Calculated properties

## α-alumina, Fe on the Al site, charge +2, spin 3/2, about C3 symmetry, nucleus: Al with 6 O at 1.82 to 2.03 Å, 2.68 Å from the atom with the most spin
DD-PBE0 on HSE06 geometries results
²⁷Al quadrupolar coupling constant: 6.33 MHz
spin density integrated over the atom's Voronoi cell: 0.003 electrons

## w-aluminum nitride, As on the N site, charge +3, spin 1/2, about C1 symmetry, nucleus: Al with 4 N at 1.86 to 1.91 Å, 4.97 Å from the atom with the most spin
r2SCAN on HSE06 geometries results
remark: the sign means little, as η is near 1
²⁷Al quadrupolar coupling constant: -3.71 MHz